Simulation summary

r2SCAN molecular dynamics predicts that a primary knock-on oxygen atom in HfO₂ (m-phase (baddeleyite), a < b < c, β = 99°, 3 hafnium neighbours, supercell of 192 atoms at 0 K, launched along [1 -0.98 0.34], 17° from pointing at a bonded neighbour, closest approach of the path line 0.6 Å to the Hf atom 2.0 Å ahead) has a peak kinetic energy of any non-PKA atom (11.9 eV recoil) of 1.9 eV, a peak kinetic energy of any non-PKA atom (14.3 eV recoil) of 2.3 eV, a peak kinetic energy of any non-PKA atom (17.2 eV recoil) of 2.9 eV, a peak kinetic energy of any non-PKA atom (20.6 eV recoil) of 3.5 eV, a peak kinetic energy of any non-PKA atom (24.8 eV recoil) of 4.3 eV and a peak kinetic energy of any non-PKA atom (29.7 eV recoil) of 5.2 eV.